Computed values

With r2SCAN meta-GGA, we obtain for Ir7MoN16 (iridium molybdenum nitride) (No. 1) a shear modulus G of 174 GPa and a Young's modulus of 449 GPa. Calculations on gamma-LiAlSiO4 with r2SCAN meta-GGA yield a shear modulus G of 43 GPa and a Young's modulus of 104 GPa. With r2SCAN+rVV10, we obtain for the Ti-Ta-Re compound TiTa6Re5 (No. 65) a shear modulus G of 134 GPa and a Young's modulus of 345 GPa. Calculations on Y4N2Se2S (No. 12) with r2SCAN meta-GGA yield a shear modulus G of 43 GPa and a Young's modulus of 110 GPa. Calculations on the Li-Y-Zn compound LiY2Zn16 (No. 160) with r2SCAN+rVV10 yield a shear modulus G of 57 GPa and a Young's modulus of 142 GPa. Calculations on SrGe3 (strontium germanide) (No. 139) with r2SCAN+rVV10 yield a shear modulus G of 38 GPa and a Young's modulus of 93 GPa. With GGA-PBEsol, we obtain for InSnO2 (indium tin oxide) (No. 166) a shear modulus G of 43 GPa and a Young's modulus of 116 GPa. Calculations on LiMgNbO4 (lithium magnesium niobium oxide) (No. 95) with r2SCAN meta-GGA yield a shear modulus G of 51 GPa and a Young's modulus of 134 GPa. With r2SCAN meta-GGA, we obtain for monoclinic Sm2Mo3O12 a shear modulus G of 17 GPa and a Young's modulus of 48 GPa. Calculations on AgBiBr4 (P2/c) with r2SCAN+rVV10 yield a shear modulus G of 8 GPa and a Young's modulus of 23 GPa. With r2SCAN meta-GGA, we obtain for GdCuS2 (P21/c) a shear modulus G of 44 GPa and a Young's modulus of 113 GPa. Calculations on CuHgInTe3 (copper mercury indium telluride) (No. 20) with r2SCAN meta-GGA yield a shear modulus G of 18 GPa and a Young's modulus of 49 GPa. In experiments on ZnO (hexagonal, P63mc), the shear modulus is 45 GPa (293 K, polycrystal average from single-crystal data). In experiments on ZnO (wurtzite, P63mc), the Young's modulus is 126 GPa (Voigt average from measured single-crystal stiffnesses). With r2SCAN meta-GGA, we obtain for ZnO (F-43m) a shear modulus G of 41 GPa and a Young's modulus of 113 GPa. Calculations on the Ba-Ir-In compound BaIrIn2 (No. 63) with r2SCAN meta-GGA yield a shear modulus G of 26 GPa and a Young's modulus of 68 GPa. Calculations on MoCrP2 (molybdenum chromium phosphide) (No. 31) with r2SCAN meta-GGA yield a shear modulus G of 105 GPa and a Young's modulus of 244 GPa. With r2SCAN meta-GGA, we obtain for KBiW2O8 (potassium bismuth tungsten oxide) (No. 15) a shear modulus G of 34 GPa and a Young's modulus of 90 GPa. With r2SCAN meta-GGA, we obtain for the La-Ni compound La2Ni (No. 12) a shear modulus G of 12 GPa and a Young's modulus of 32 GPa. With r2SCAN meta-GGA, we obtain for Tb3NiSi2 (terbium nickel silicide) (No. 62) a shear modulus G of 49 GPa and a Young's modulus of 123 GPa. Calculations on LuN (Fm-3m) with r2SCAN meta-GGA yield a shear modulus G of 155 GPa and a Young's modulus of 364 GPa. Calculations on the Mn-Fe-Ga compound Mn3Fe3Ga2 (No. 47) with r2SCAN meta-GGA yield a shear modulus G of 64 GPa and a Young's modulus of 163 GPa. With DFT-LDA, we obtain for the Ba-Au-Sn compound BaAuSn3 (No. 107) a shear modulus G of 24 GPa and a Young's modulus of 63 GPa. With r2SCAN+U, we obtain for Mg2FeF6 (P42/mnm) a shear modulus G of 46 GPa and a Young's modulus of 120 GPa. With r2SCAN meta-GGA, we obtain for InMo3Se3 (indium molybdenum selenide) (No. 176) a shear modulus G of 20 GPa and a Young's modulus of 52 GPa. Calculations on SrMo(PO4)2 (No. 12) with r2SCAN+U yield a shear modulus G of 42 GPa and a Young's modulus of 106 GPa.